Formula	System	Theory	Remark	Zero-point correction to the transition-state energy (relative to the separated reactants) [eV]	Zero-point correction to the adsorption energy before reaction [eV]	Zero-point correction to the reaction energy (from the separated reactants to the product) [eV]
SiO2(101) (α-cristobalite) with 4.9 F nm⁻²	etch step (*O)2SiF2 + Cl(g) → (*O)SiClF2 + *O• (Cl• breaking the Si-O back bond, from the Si side; once the site has reacted with 1 HF), 1.63 nm² cell	r2SCAN+rVV10	without the halogen atom's spin-orbit coupling	-0.04	0.01	-0.02